{"formula": "TaAu2", "sg": "No. 71", "xc": "optB88-vdW", "density of states within about 0.2 eV of the Fermi level [states/eV per atom]": 0.443, "mean Fermi velocity [10⁵ m/s]": 4.513}